| compound | symmetry | system | functional | remark | mean in-plane stress, positive in tension [GPa] |
|---|---|---|---|---|---|
| AuHgPb8 | C222, No. 21 | -1.5% biaxial strain in the (010) plane | DFT (PBE) | - | -0.544 |
| IrSn4 | Ccce, No. 68 | -0.75% biaxial strain in the (001) plane | DFT (PBEsol) | - | -1.233 |
| CdZnW2O8 | P2, No. 3 | +3% biaxial strain in the (100) plane | DFT (PBEsol) | - | 5.872 |
| WGa2B2 | Imm2 | -1.6% biaxial strain in the (100) plane | DFT (PBE) | - | -5.753 |
| ordered Hf0.75Zr0.25O2 | Pmm2, No. 25 | +2.25% biaxial strain in the (100) plane, other dimensions held | DFT (PBEsol) | - | 8.304 |
| GeSi2N4 | R3m, No. 160 | +3.6% biaxial strain in the (11-20) plane, other dimensions held | DFT-LDA | - | 23.14 |
| double perovskite Ca3WO6 | - | +1.6% biaxial strain in the (001) plane, other dimensions held | DFT (PBE) | - | 4.402 |
| YLuTa2O8 | P2, No. 3 | +2.4% biaxial strain in the (010) plane | DFT (PBEsol) | - | 7.468 |
| Sr4CuCoN4 | C2/m, No. 12 | +1% biaxial strain in the (001) plane, other dimensions held | DFT (PBEsol) | doubtful | 1.845 |
| high quartz (SiO2) | - | +2% biaxial strain in the (10-10) plane | r2SCAN meta-GGA | - | 4.436 |
| In2GaSb3 | P3m1, No. 156 | +3% biaxial strain in the (0001) plane | DFT (PBEsol) | - | 2.471 |
| Sn2Ge2SeSTe2 | Pm, No. 6 | +3% biaxial strain in the (001) plane | r2SCAN+rVV10 | - | 1.296 |
| SnSi5C2Ge4 | Pm, No. 6 | -0.5% biaxial strain in the (001) plane | DFT (PBEsol) | - | -0.947 |
| ordered Ge0.5Si2.5N4 | Pm, No. 6 | -1.6% biaxial strain in the (001) plane | DFT (PBEsol) | - | -7.254 |
| Sr2HfTiO6 | Amm2 | +1.5% biaxial strain in the (001) plane, other dimensions held | r2SCAN meta-GGA | - | 5.684 |
| Mg7La | P4/mmm, No. 123 | -2% biaxial strain in the (001) plane | PBE+D4 | - | -1.103 |
| Ga5BAs6 | P3m1, No. 156 | -1.5% biaxial strain in the (10-10) plane | DFT (PBEsol) | - | -2.413 |
| SnZnS2 | R3m, No. 160 | -2.4% biaxial strain in the (0001) plane | rev-vdW-DF2 | doubtful | -2.787 |
| LiInTe2 | R3m, No. 160 | +2% biaxial strain in the (0001) plane | DFT (PBE) | - | 1.082 |
| FePt3Ni2 | Pmmm | +1.5% biaxial strain in the (001) plane | DFT (PBE) | - | 5.496 |
| PbGe5 | P21 | +2% biaxial strain in the (001) plane, other dimensions held | DFT (PBEsol) | - | 2.453 |
| Hg2Zn3SeTe4 | Imm2, No. 44 | +1.5% biaxial strain in the (001) plane | DFT (PBE) | - | 0.716 |
| HfWO5 | Pm | -3% biaxial strain in the (100) plane | DFT (PBEsol) | - | -6.998 |
| Cd2TiSnO6 | R3 | +2% biaxial strain in the (0001) plane | r2SCAN meta-GGA | - | 6.397 |